Simulation summary

Formula & Space group & Case & Functional & Remark & ΔE$_{sub}$ [eV] \\
\hline
monoclinic InAl$_{2}$P$_{3}$ & Cc, No. 9 & phosphorus-site arsenic (AsP) (site 3 of 3), on 1 of 24 sublattice sites & PET-MAD-S 1.6 (machine-learned potential) & - & 0.19 \\
monoclinic In$_{6}$Ga$_{2}$As$_{5}$Sb$_{3}$ & Pm, No. 6 & arsenic-site silicon (SiAs) (site 3 of 5), on 1 of 10 sublattice sites & HSE06 & - & 1.57 \\
A15 Ta$_{3}$Au & - & gold-site yttrium (YAu), on 1 of 8 sublattice sites & r²SCAN & - & 2.28 \\
Sc2AlN3 & Pmmn & Ga substituting for Sc (site 2 of 2), 1 in 16 & r2SCAN-L & doubtful: it includes the strain energy of another functional's geometry & 3.99 \\
TaV2W3 & P4/mmm & Re substituting for W (next to 8 V and 6 W), 1 in 12 & AM05 & doubtful: it includes the strain energy of another functional's geometry & -0.68 \\
monoclinic NiPtBi$_{2}$O$_{8}$ & P2/m, No. 10 & bismuth-site tin (SnBi), on 1 of 4 sublattice sites & LDA & doubtful: it includes the strain energy of another functional's geometry & -2.43 \\
monoclinic Rb$_{2}$PtTe$_{2}$ & C2/m, No. 12 & platinum-site bismuth (BiPt), on 1 of 7 sublattice sites & HSE06 & - & 1.55 \\
triclinic CsSnTe$_{2}$S & P$\bar{1}$, No. 2 & sulfur-site chlorine (ClS), on 1 of 6 sublattice sites & HSE06 & doubtful: it includes the strain energy of another functional's geometry & 0.08 \\
Sc2TiB6 & P-31m & Hf substituting for Sc, 1 in 12 & HSE06 & - & -0.62 \\
rhombohedral MgY$_{3}$O & R$\bar{3}$m, No. 166 & magnesium-site lead (PbMg), on 1 of 7 sublattice sites & PBEsol & - & -1.51 \\
Ag2CuPTe4 & I-4 & Pd substituting for Ag (site 2 of 2), 1 in 8 & optB88-vdW & doubtful: it includes the strain energy of another functional's geometry & 0.05 \\
hexagonal HfRh$_{6}$Si$_{4}$ & P$\bar{6}$m2, No. 187 & rhodium-site ruthenium (RuRh) (5-fold site), on 1 of 18 sublattice sites & PBEsol & - & 0.60 \\